DD-r²SCANH with spin-orbit coupling gives Ca4CdS5 in R3m a calculated E_gap of 4.01 eV.
HSE06+TS (on r²SCAN+rVV10's structures) predicts that 3R-NbS2 (scheme: MBD-FI, parts: layers) has a HSE06+TS exfoliation energy of 35.6 meV/Å^2.